formula & theory & V-I bond distance to the departing ligand in the reactant complex [Å] & summed Wiberg-Mayer bond order to the departing ligand & relaxed stretching force constant of the bond being broken [N/m] & Q_Bader(L), L = leaving ligand, reactant geometry [e] & vertical bond dissociation energy, electronic energy only [kJ mol⁻¹] \\
\hline
gas-phase reaction VCl3I → VCl3 + I & PBE0-D3(BJ) & 2.487 & 1.15 & 184 & -0.33 & 219 \\